Computed values

compound, space group, theory, result
Rb4ZrS4 (rubidium zirconium sulfide), P4_2/nmc, r2SCAN+rVV10 shifted to the HSE06 gap, ordinary-ray index of refraction at a wavelength of 589 nm 1.97; nc(589 nm) 1.99
intermetallic TiNbZn6, P4/mmm, DFT-r2SCAN, ρλ product along the least favorable axis 23.2 ×10⁻¹⁶ Ω m²
Bi4SnS7, Cm, DFT-HSE06, calculated direct gap Eg^dir 0.78 eV; calculated band gap with SOC 0.08 eV; calculated lowest direct energy gap with spin–orbit effects 0.30 eV
intermetallic NiCu4Sn, Pmmn, DFT-r2SCAN, volume per atom 12.9 Å^3/atom
K4Ac3NpTe8, R-3m, r2SCAN+rVV10, volume per atom 39.8 Å^3/atom
intermetallic TiVFe4, F-43m, DFT-r2SCAN, Im ε_inter at ħω = 0.5 eV 70; Im ε_inter at ħω = 0.75 eV 67; Im ε_inter at ħω = 1 eV 34; Im ε_inter at ħω = 1.25 eV 34; Im ε_inter at ħω = 1.5 eV 41; Im ε_inter at ħω = 2 eV 32
intermetallic ZrCuGaAl, Pmmm, DFT-r2SCAN, average net Bader charge per Zr atom 1.24 e; average net Bader charge per Cu atom -0.73 e; average net Bader charge per Ga atom -0.80 e; average net Bader charge per Al atom 0.30 e
MgHfZr2N4 (magnesium hafnium zirconium nitride), P2/m, DFT-r2SCAN, bulk modulus 236 GPa
TiP2O7, Pa-3, DFT-r2SCAN, bulk modulus 135 GPa
Ba2AgO2Cl, R-3m, r2SCAN+rVV10, distance between the nearest silver and oxygen atoms 2.02 Å; distance between the nearest barium and oxygen atoms 2.54 Å; distance between the nearest barium and chlorine atoms 3.30 Å
Ca2Rh5B2Sb, P4/mbm, DFT-r2SCAN, average net Bader charge per Ca atom 1.32 e; average net Bader charge per Rh atom -0.52 e; average net Bader charge per B atom -0.11 e; average net Bader charge per Sb atom 0.17 e
intermetallic BaAlSn3, Cmcm, DFT-r2SCAN, color coordinate L* 82; redness (a*) 1; CIELAB b* -1; C* value in CIELAB color space 1